First-principles data

## ordered Cd<sub>0.4</sub>Zn<sub>0.6</sub>O (space group R-3m), indium-for-cadmium substitution, 1 of 8 replaced
vdW-DF2 results
theoretical gap between filled and empty levels: 0.000 eV

## In1 Na5 O4 (010) (space group Pmmn), film thickness 3.8 Å
HISS results
remark: doubtful: it includes the strain energy of another functional's geometry
surface energy: 0.82 J/m2